Calculated properties

tetragonal BaGd2PdO5 (P4/mbm, tetragonal), K_Ba center, site fraction 1/4 | DFT-PBEsol | total spin moment m_s of the cell 55 μB | maximum site-projected spin moment 6.829 μB
Mn3WFe2B4 (Amm2) | PBEsol+DMFT | calculated bandgap 0.00 eV
monoclinic Ti3NbGe5Si3 (P2, monoclinic), neutral V_Si center (next to 5 Ge, 1 Nb, 4 Si and 4 Ti), supercell size: 36 atoms | DFT-PBEsol | density of states within about 0.4 eV of the Fermi energy 0.417 states/eV per atom
monoclinic Cd5ZnS2Te4 (Pm, monoclinic), neutral Zn_i center, 24-atom cell, chemical potentials of the pure elements | LAK (remark: doubtful: it includes the strain energy of another functional's geometry) | formation energy 2.53 eV
tetragonal Zr2TiGe2 (P4/mbm, tetragonal), (101) surface plane, 11.6-Å-thick slab | DFT (LDA) | density of states within about 0.2 eV of the Fermi energy 1.058 states/eV per atom
monoclinic CaLaCuTe3 (P21/m, monoclinic) | DFT-r2SCAN | cell volume per atom 32.1 A^3/atom
alpha-MoB2 (P6/mmm), Nb substituting for Mo, 25% Nb | revTPSS | density of states within about 0.4 eV of the Fermi energy 0.446 states/eV per atom
hexagonal LaNi2Al3 (P6/mmm, hexagonal), neutral V_La center, supercell size: 36 atoms | DFT (LDA) | density of states within about 0.4 eV of the Fermi energy 0.670 states/eV per atom
trigonal ZrCo3Ni3Ge6 (P31m, trigonal), neutral V_Co center, supercell size: 39 atoms | DFT-PBEsol | density of states within about 0.4 eV of the Fermi energy 0.696 states/eV per atom
CaCoNiSi2 (I-4m2), (100) surface, 3.9 Å film | DFT-HSE06 | WF 3.87 eV
Au3Cu (Pm-3m), Mn substituting for Cu, 12.5% Mn | DFT-PBEsol | density of states within about 0.4 eV of the Fermi energy 0.332 states/eV per atom | spin polarisation in the vicinity of the Fermi level -8.33 % | total spin moment m_s of the cell 4.69 μB | maximum site-projected spin moment 4.173 μB
orthorhombic CaPbSn2O6 (Amm2, orthorhombic), Sc_Ca center, 25% Sc-doped | DFT-r2SCAN | a 3.806 Å | lattice constant b 7.774 Å | lattice constant c 9.612 Å | ⟨d⟩ from the doped site to its 8 NNs 2.338 Å | volume change per atom 0.433 %
cubic HfTiMoCo (F-43m, cubic), (110) surface plane, 8.8-Å-thick slab | HSEsol | density of states within about 0.2 eV of the Fermi energy 0.724 states/eV per atom
rhombohedral Hf4Zr3C7 (R-3m, rhombohedral), neutral V_Zr center (site 2 of 2), 42-atom cell, chemical potentials of the pure elements | TM (remark: doubtful: it includes the strain energy of another functional's geometry) | formation energy 9.90 eV
monoclinic RbLiCd3O4 (Cm, monoclinic), (010) surface plane, 5.5-Å-thick slab | GAM | E_vac − E_CBM 3.58 eV
trigonal AuAg (P-3m1, trigonal), (10-10) surface plane, 9.9-Å-thick slab | DFT-HSE06 | density of states within about 0.2 eV of the Fermi energy 0.267 states/eV per atom
YSc2InN4 (C2/m), Lu substituting for Sc (site 2 of 3), 1 in 12 | DFT-r2SCAN | a 10.40 Å | lattice constant b 4.666 Å | lattice constant c 9.334 Å | ⟨d⟩ from the doped site to its 6 NNs 2.342 Å | volume change per atom 0.639 %
trigonal Y2SSeH2 (P-3m1, trigonal), (11-20) surface plane, 9.4-Å-thick slab | r²SCAN+rVV10 | surface energy σ 1.30 J/m^2
rhombohedral TeSe2 (R-3m, rhombohedral), freestanding sheet, number of layers: 1 | rVV10 | calculated bandgap 0.49 eV
RbScO2, (110) film, about 10 Å thick (on the ordered crystal's own axes), with Cs for the outermost Rb | DFT-HSE06 | ionisation energy 4.88 eV
hexagonal Nb2CSi (P63/mmc, hexagonal), (11-20) surface plane, 4.8-Å-thick slab | r²SCAN+D3(BJ)+SOC (remark: doubtful: it includes the strain energy of another functional's geometry) | surface energy σ 2.78 J/m^2
rhombohedral FeRh4Si2 (R-3m, rhombohedral), Cr_Fe center, site fraction 1/4 | DFT-r2SCAN | ΔE_sub 0.38 eV
orthorhombic LiCNS (Pnma, orthorhombic) | N12-SX | calculated direct band gap 5.197 eV
trigonal SrPb2Te3 (P-3m1, trigonal), (11-20) surface plane, 11.5-Å-thick slab | sX-LDA | calculated bandgap 1.07 eV
hexagonal BaGaAl (P-6m2, hexagonal), (11-20) surface plane, 4.4-Å-thick slab | DFT-r2SCAN | surface energy σ 0.75 J/m^2
monoclinic Sr2ZnGeN (P21/m, monoclinic) | PET-OMat-S (machine-learned potential) | bulk elastic modulus 45 GPa
perovskite lanthanum titanium trioxide (Pnma, orthorhombic) | DFT-PBEsol (remark: doubtful: the cells may be in different spin or electronic states, so their differences needn't come from the stated change) | density of states within about 0.4 eV of the Fermi energy 0.465 states/eV per atom
orthorhombic ordered SnSe0.25Te0.75 (Cmmm, orthorhombic) | DFT-HSE06 | calculated energy gap between occupied and unoccupied states 0.000 eV
Au3Ag2Zn2 (C2/m), (001) surface, 12.6 Å film | r²SCAN+D3(BJ)-ATM+SOC | WF 4.83 eV
rhombohedral Mg2Pb3S3Se2 (R3m, rhombohedral), (11-20) surface plane, 8.1-Å-thick slab | rVV10 (remark: doubtful: the cells may differ in a second way, such as a distortion that only some of them made, so their differences needn't come from the stated change) | calculated direct band gap 1.784 eV
monoclinic MgCd3Zn2Te5S (Cm, monoclinic) | DFT-r2SCAN | reciprocal of the direction-averaged inverse hole effective mass 0.309 m_e | energy relative to the composition-weighted average of MgCd3Zn2S6 and MgCd3Zn2Te6 in their Cm forms 45.47 meV atom⁻¹
orthorhombic Ti5TaRu6 (Immm, orthorhombic), (001) surface plane, 19.5-Å-thick slab | HISS | density of states within about 0.2 eV of the Fermi energy 0.347 states/eV per atom